First-principles data

Ta2AlC (P63/mmc), nitrogen trapped by the carbon vacancy, N in 6-fold Ta coordination; DFT-r2SCAN (remark: not checked against measurements); ZPE-uncorrected E_bind(N_i–vacancy) with attraction taken as positive 0.98 eV; E_bind(N_i–vacancy) incl. ZPE (attraction positive) 0.99 eV